First-principles data

amorphous In-Ga-Zn oxide (In:Ga:Zn = 1:2:1), In atom (neighbours O at 2.09, 2.17, 2.18, 2.19 and 2.25 Å; nearest metal Ga at 3.06 Å; 3.38 Å from the defect) at interstitial H (charge +1; as a hydroxyl; nearest metals Ga at 2.4 Å, Ga at 2.5 Å, In at 2.6 Å, Ga at 2.7 Å and In at 3.0 Å) by HSE06 ΔSCF on r²SCAN geometries (remark: not checked against measurements; a learned potential made the glass; without the cell's charged background, about 0.2 eV higher per unit of positive charge) → In 3d core-level shift (CLS) from the mean In binding energy in the pristine film 0.69 eV
dinickel silicide (Pnma, orthorhombic), vacancy-assisted Be migration, on Ni's site, paired with a vacancy of Ni, axes b < a < c by r²SCAN (remark: this method missed its lab check) → activation energy of diffusion at a fixed vacancy concentration 1.09 eV